crystal  symmetry  system  functional  remark  overall reaction energy per atom removed [eV]
crystalline SrF2  Fm-3m  etch reaction SrF2(s) + C2H6(g) → SrF(C2H5)(g) + HF(g)  rev-vdW-DF2//r2SCAN+rVV10  only r2SCAN+rVV10 has a lab check's verdict  7.03
CaF2(111)  -  reaction Ca* + 2 F* + 2 HCl(g) → Ca vacancy + CaCl2(g) + 2 HF(g) at a top Ca atom (originally bonded to 7 F), 1.52 nm² cell  r2SCAN+rVV10  this method missed its lab check on which materials etch  6.10
crystalline In2O3  Ia-3  etch reaction 1/2 In2O3(s) + 3 HCl(g) + 2 THF(g) → InCl3(THF)2(g) + 1.5 H2O(g)  rev-vdW-DF2//r2SCAN+rVV10  only r2SCAN+rVV10 has a lab check's verdict  -2.03
HfOF2 in the amorphous phase  -  reaction Hf* + 4 F* + 2 SiBr4(g) → Hf vacancy + HfF2Br2(g) + 2 SiFBr3(g) at a top Hf atom (originally bonded to 6 F), 1.39 nm² cell  ωB97M-V//r2SCAN+rVV10  r2SCAN+rVV10 missed its lab check on which materials etch; one site of one small amorphous model  2.36
ZnF2(110) with one added ZnF2 unit  -  reaction Zn* + 2 F* + CH4(g) → ZnF(CH3)(g) + HF(g) at the added Zn atom (originally bonded to 5 F), 1.65 nm² cell  RPBE//r2SCAN+rVV10  r2SCAN+rVV10 missed its lab check on which materials etch  1.30
fluorine-passivated α-Al2O3(0001) with 15.3 fluorine atoms per nm²  -  reaction Al* + 3 F* + 2 H(Me2amd)(g) → Al vacancy + AlF(Me2amd)2(g) + 2 HF(g) (Me2amd = N,N'-dimethylacetamidinate) at a top Al atom (originally bonded to 3 O and 3 F), 1.37 nm² cell  rev-vdW-DF2//r2SCAN+rVV10  r2SCAN+rVV10 missed its lab check on which materials etch  4.25
fluorinated (-111) surface of monoclinic ZrO2 with 18.0 F atoms per nm²  -  reaction Zr* + 4 F* + 2 pyridine(g) → Zr vacancy + ZrF4(py)2(g) (py = pyridine) at a top Zr atom (originally bonded to already come out onto the surface, 6.4 Å from its site, and has 6 F), in a rebuilt form of the surface, 1.33 nm² cell  RPBE//r2SCAN+rVV10  not checked against measurements; the surface has many rebuilt forms, and lower ones may exist; the surface is metastable, as it has a lower form  -0.18
m-HfO2(-111) chlorinated to 9.2 Cl per nm²  -  reaction Hf* + 4 Cl* + 2 PMe3(g) → Hf vacancy + HfCl4(PMe3)2(g) at a top Hf atom (originally bonded to 4 O and 3 Cl), 1.31 nm² cell  RPBE//r2SCAN+rVV10  not checked against measurements; includes the strain of a crowded layer; may include a rearrangement of the surface  -3.27
α-AlF3(01-12) with one added AlF3 unit  -  reaction Al* + 3 F* + 2 CO(g) → AlF3(CO)2(g) at the added Al atom (originally bonded to 5 F), 1.92 nm² cell  r2SCAN+rVV10  not checked against measurements  2.34
fivefold-coordinated site on ScF3(100)  -  reaction Sc* + 3 F* + 3 Sn(acac)2(g) → Sc vacancy + Sc(acac)3(g) + 3 SnF(acac)(g) at a top Sc atom (originally bonded to 5 F), 1.62 nm² cell  rev-vdW-DF2//r2SCAN+rVV10  r2SCAN+rVV10 missed its lab check on which materials etch; the vacancy's form may be peculiar to r2SCAN+rVV10  3.28
InF3(01-12) surface  -  reaction In* + 3 F* + 2 HBr(g) → In vacancy + InFBr2(g) + 2 HF(g) at a top In atom (originally bonded to 6 F), 1.17 nm² cell  rev-vdW-DF2//r2SCAN+rVV10  r2SCAN+rVV10 missed its lab check on which materials etch  2.65
ZrF4 in the amorphous phase  -  reaction Zr* + 4 F* + 3 SiCl4(g) → Zr vacancy + ZrFCl3(g) + 3 SiFCl3(g) at a top Zr atom (originally bonded to 6 F), 1.39 nm² cell  rev-vdW-DF2//r2SCAN+rVV10  r2SCAN+rVV10 missed its lab check on which materials etch; one site of one small amorphous model  1.63